Computed values

crystal, space group, system, functional, DOS within ~0.2 eV of E_F [states/eV per atom], mean Fermi velocity ⟨v_F⟩ [10⁵ m/s]
Al₂IrLi, #225, lattice parameters set to LiIrGa₂ values, DFT (LDA), 0.385, 7.848